{"compound": "beta-Si3N4", "system": "vacancy–O complex (V_{Si}–O_{i}), charge -3, spin 1/2, about Cs symmetry, nucleus: N with 2 Si at 1.61 to 1.62 Å, 2.71 Å from the atom with the most spin, mean of 2 alike", "method": "DD-PBE0 on HSE06 geometries", "isotropic ¹⁴N hyperfine coupling a [MHz]": 1.91, "axial ¹⁴N hyperfine coupling b (A∥ = a + 2b) [MHz]": 0.93, "quadrupole coupling eQVzz/h of ¹⁴N [MHz]": 1.06, "net spin on the atom (in its Voronoi cell) [electrons]": 0.013}
{"compound": "wurtzite GaN", "space_group": "P63mc", "system": "interstitial F next to interstitial F, charge -1, spin 1/2, about Cs symmetry, nucleus: N with 3 Ga at 1.90 to 1.96 Å, with the most spin", "method": "HSE06", "isotropic ¹⁴N hyperfine coupling a [MHz]": 32.3, "axial ¹⁴N hyperfine coupling b (A∥ = a + 2b) [MHz]": 39.8, "quadrupole coupling eQVzz/h of ¹⁴N [MHz]": 3.98, "field-gradient asymmetry η": 0.09, "net spin on the atom (in its Voronoi cell) [electrons]": 0.808, "net s spin on the atom (in its PAW sphere) [electrons]": 0.022}